| compound | space group | method | shear modulus [GPa] | Young's modulus [GPa] |
|---|---|---|---|---|
| lead platinum oxide (Pb2PtO6) | Pnnm, #58 | DFT-r2SCAN | 47 | 123 |
| CeMg4Rh2 | P42/mnm | DFT-r2SCAN | 29 | 74 |
| rock-salt yttrium monoselenide | Fm-3m, #225 | DFT-r2SCAN | 36 | 95 |
| Tb2Ni3B6 | Cmmm | DFT-r2SCAN | 147 | 352 |